DFT results

Q: What does LDA on r²SCAN+rVV10 geometries give for a vacuum-separated HfO2 (111) slab containing 3 cation planes and constructed from the non-centrosymmetric orthorhombic structure (space group Pca2_1) (polar axis c, with 4 × (O replaced by 2 F) on each face per 45 Å² cell) (remark: not checked against measurements; it may have no barrier to the lower form; only metastable)?
A: The vacuum level difference between the polar faces (positive minus negative) is -0.58 eV.

Q: What does r²SCAN on r²SCAN+rVV10 geometries give for a vacuum-separated Hf0.5Zr0.5O2 (101) slab containing 8 cation planes and constructed from the non-centrosymmetric orthorhombic structure (space group Pca2_1) (polar axis c, Hf and Zr in alternate planes, with 1 × (O replaced by N on the positive face and H⁺ added on the negative face) per 37 Å² cell) (remark: not checked against measurements; sensitive to the arrangement of H)?
A: The vacuum level difference between the polar faces (positive minus negative) is 0.76 eV.

Q: What does PBEsol on r²SCAN+rVV10 geometries give for a vacuum-separated ZrO2 (111) slab containing 5 cation planes and constructed from the non-centrosymmetric orthorhombic structure (space group Pca2_1) (polar axis c, with 2 × (O replaced by NH) on each face per 46 Å² cell) (remark: not checked against measurements; sensitive to the arrangement of H)?
A: The vacuum level difference between the polar faces (positive minus negative) is -1.16 eV.

Q: What does r²SCAN on r²SCAN+rVV10 geometries give for a free-standing wurtzite (P6_3mc) ZnO(0001) slab with 6 cation layers (2×2 cell, with 3 × (Cl⁻ added on the positive face and H⁺ added on the negative face) per 36 Å² cell) (remark: not checked against measurements; unsure, as the film's gap is nearly or fully closed in r2SCAN+rVV10; sensitive to the arrangement of H)?
A: The vacuum level difference between the polar faces (positive minus negative) is 5.99 eV.